The N(i) defect in cubic diindium trioxide (charge +2, spin 1/2, about C1 symmetry, nucleus: In with 6 O at 2.09 to 2.27 Å, 2.6 Å from the atom with the most spin) was studied in PBEsol on HSE06 geometries (remark: the isotropic part lacks core polarization), where its isotropic part of the ¹¹⁵In hyperfine interaction equals 130 MHz and its ¹¹⁵In dipolar hyperfine coupling T (A∥ = A_iso + 2T) equals 4.12 MHz.

A nearest-neighbor V(O)–Zn(Ga) pair in monoclinic indium gallium zinc oxide in P2/m, monoclinic (Ga and Zn ordered in rows, charge 0, spin 1/2, on the O site with 2 Ga and 2 Zn at a mean 1.99 Å, about Cs symmetry, nucleus: In with 6 O at 2.16 to 2.21 Å, 4.86 Å from the atom with the most spin, mean of 2 alike) was studied in PBEsol on HSE06 geometries (remark: this charge is never the stable one; the isotropic part lacks core polarization), where its isotropic part of the ¹¹⁵In hyperfine interaction equals 90.5 MHz and its ¹¹⁵In dipolar hyperfine coupling T (A∥ = A_iso + 2T) equals 0.74 MHz.